Calculated properties

r²SCAN+rVV10 run on PtHfS4 in R-3m finished: incompressibility = 43 GPa
DFT (r2SCAN) run on In₂N in No. 164 finished: incompressibility = 74 GPa
r²SCAN+rVV10 run on Tl₂Sn₂S₅ in No. 15 finished: incompressibility = 35 GPa
DFT (r2SCAN) run on CaCdHf2O6 in R3 finished: incompressibility = 148 GPa